Computed values

Q: What does harmonic transition-state theory on rev-vdW-DF2 give for the reaction Ir(cod)(Cp)* + O* → Ir(cyclo[CCHCHCHCH])(cod)* + OH* on Ir(111) precovered with 7.4 O per nm² (1.61 nm² cell, cod: 1,5-cyclooctadiene) (remark: this method missed its lab check on clean surfaces' barriers; a lower path, on which other bonds change too, may exist; may be too fast, as any rise to the separated fragments isn't counted)?
A: The common logarithm of the rate constant of the forward reaction in s⁻¹ per site, at 200 °C and unit coverages is 6.3, the common logarithm of the rate constant of the forward reaction in s⁻¹ per site, at 300 °C and unit coverages is 7.5 and the common logarithm of the rate constant of the forward reaction in s⁻¹ per site, at 400 °C and unit coverages is 8.3.

Q: What does DD-PBE0 on HSE06 geometries give for P on In's site next to a vacancy of In in zinc-blende InP (space group F-43m) (charge 0, spin 1/2, about Cs symmetry, nucleus: In with 4 P at 2.55 to 2.58 Å, 2.55 Å from the atom with the most spin, mean of 2 alike) (remark: a lower, rearranged state exists; the isotropic part lacks core polarization)?
A: The isotropic part of the ¹¹⁵In hyperfine interaction is -84.9 MHz and the axial hyperfine parameter b for indium-115 (with A∥ = a + 2b) is 3.00 MHz.

Q: What does transition-state theory on RPBE with PBEsol's prefactor give for a single Al atom adsorbed on the Ti(0001) surface at a biaxial tensile strain of 3% (remark: not checked against measurements)?
A: The rate constant k_hop(25 °C) per path, easiest direction is 5.9e+10 s⁻¹ and the rate constant k_hop(100 °C) per path, easiest direction is 1.4e+11 s⁻¹.

Task: estimate the r2SCAN + T-matrix result for interstitial Fe in monoclinic hafnium oxide (defect charge +2, spin magnetic moment 2 μ_B) (remark: not checked against measurements; the defect's scattering is probably a little low; a charged defect's resonance can depend on the cell's size; leaves out scattering by the defect's spin or reorientation; the host's anharmonic force constants fit less well than usual).
Answer: lowest frequency of resonant phonon scattering, identified from phase shifts, sharp or broad 4.6 THz

Q: What does ωB97M-V/C-PCM//B3LYP-D4 give for Si-O bond cleavage in Si(OH)2F-OH by H2PO4⁻ in aqueous solution (3 additional explicit water molecules, 1 M etchant, associative pathway, not the lowest path found) (remark: this method missed its lab check)?
A: The Gibbs free energy barrier at 25 °C (largest rise from the reactants or any preceding minimum) is 43.3 kJ/mol.

Q: What does PBE0-D3(BJ)/SMD//B3LYP-D4 give for the aqueous cleavage of the Ge-H bond of GeH(SiH3)2-H (a cluster model of SiGe) by acid hydrolysis with H3O⁺ (3 further explicit waters, etchant at 1 mol/L, direct path with no adduct) (remark: this method missed its lab check)?
A: The free energy of the pre-reaction complex with respect to the isolated reactants at 25 °C is 32.4 kJ/mol, the Gibbs free energy of activation for Ge–O bond formation, Ge–H bond cleavage and 2 H transfers at 25 °C relative to the separated reactants is 145.6 kJ/mol and the ΔG(separated reactants → product complex) at 25 °C is 39.7 kJ/mol.

Task: estimate the LAK on r2SCAN geometries result for an In atom (bonded to 5 O; 3.45 Å from the defect) at interstitial H (charge -1; as a hydroxyl; nearest metals In at 2.6 Å, In at 2.6 Å, In at 2.7 Å, In at 2.8 Å and In at 3.1 Å) in amorphous oxide with a metal composition of In:Ga:Zn = 10:1:1 (remark: such values missed their lab check, which had only other elements; a learned potential made the glass; it may ionize in a larger cell; metals trap two of the electrons, and in HSE06 such forms are almost never as stable as charge +1).
Answer: ¹¹⁵In nuclear quadrupole coupling constant (C_Q) 243 MHz

Task: estimate the PBE0-D3(BJ)/SMD//B3LYP-D4 with no outer waters result for the aqueous conversion of [Pd(C5H7O2)(OH)(H2O)] (square planar, singlet, ligand bound by 2 carbonyl O) to [Pd(C5H7O2)(OH)(H2O)2] (square planar, singlet, ligand bound by 1 C) (balanced by liquid water; ligand, in any protonation state: acetylacetonate) (remark: not checked against measurements).
Answer: ΔG° at 25 °C 31.7 kJ/mol